Simulation summary

Cl1 I1 Ni1 [R3m], 4 GPa
functional: PET-OMat-S+D3(BJ) (machine-learned potential)
lowest zone-centre optic mode frequency (negative when imaginary): 125.6 cm⁻¹

C1 Ge3 Pb1 Si3 [Cm]
functional: PET-MAD-S 1.6 (machine-learned potential)
lowest zone-centre optic mode frequency (negative when imaginary): 84.67 cm⁻¹

ordered W<sub>0.25</sub>Mo<sub>0.75</sub>S<sub>2</sub> [P-6m2], uniaxially strained by +0.75% along [11-20]
functional: GFN1-xTB (tight binding)
remark: doubtful: it relaxed to a cell whose proportions differ from the given one's by over 8%
m<sub>e</sub>*: 0.88 m₀

Ag3 Au1 Sb2 Sr1 [R3m]
functional: MACE-MPA-0 (machine-learned potential)
C<sub>11</sub>: 80.53 GPa
C<sub>12</sub>: 52.19 GPa
C<sub>13</sub>: 27.36 GPa
C<sub>33</sub>: 73.63 GPa
C<sub>44</sub>: 3.37 GPa

La1 Ni2 Sn2 [I4/mmm], 4 GPa
functional: r²SCAN
average volume per atom: 20.0 Å3/atom

Co4 In1 Tl1 [P-6m2], 2 GPa
functional: LDA
lattice parameter a: 4.261 Å
lattice constant c: 5.012 Å
mass density: 11.70 g/cm³
mean nearest-neighbor separation: 2.455 Å
shortest center-to-vertex distance in the Co coordination polyhedron: 2.444 Å
maximum distance from Co to its first-shell neighbors: 2.775 Å

Ge1 O6 Si2 [C222], (001) biaxial strain, ε = +2.25%
functional: optB88-vdW
calculated band-gap energy: 4.48 eV

Co2 Ge1 O7 W1 [Cm], same cell size and shape as Co<sub>2</sub>SnWO<sub>7</sub>
functional: GGA-PBEsol
net magnetic moment μ: 0.55 Bohr magnetons per atom

Li1 O2 P1 [R-3m]
functional: MACE-MPA-0 (machine-learned potential)
Hill shear modulus: 23.15 GPa
isotropic Young's modulus in the Voigt–Reuss–Hill (VRH) scheme: 63.04 GPa
C<sub>11</sub>: 94.92 GPa
C<sub>12</sub>: 43.83 GPa
C<sub>13</sub>: 74.16 GPa
C<sub>33</sub>: 172.3 GPa

S4 Ta1 W1 [P-6m2], (0001) biaxial strain, ε = +0.5%
functional: PBE+D3(BJ)
density of states within about 0.2 eV of the Fermi energy: 0.390 states/eV per atom

PbGe3 [P3m1], on the lattice of SnGe3
functional: GGA-PBEsol
lowest zone-centre optic mode frequency (negative when imaginary): 20.74 cm⁻¹

Ga8P3NAs4 [R3m], -0.75% biaxial strain in the (0001) plane
functional: GGA-PBEsol
average volume per atom: 19.9 Å3/atom